DFT results

Calculations on LaRh2Zn3 (P6/mmm) with HSE (remark: doubtful: it includes the strain energy of another functional's geometry) yield a formation energy of -0.6 eV/atom.